We ran GGA-PBEsol on Ga6As4PSb [P1] and found that its energy of formation is -0.2 eV per atom. When AuN2Se [P-1] is calculated with r2SCAN+D3(BJ), the energy of formation is 0.0 eV per atom. We ran r²SCAN on SnFe2U2 [P4/mbm] and found that its energy of formation is 0.1 eV per atom. We ran mBEEF on KRbCl2F12 [R-3] (remark: doubtful: it includes the strain energy of another functional's geometry) and found that its energy of formation is -1.3 eV per atom.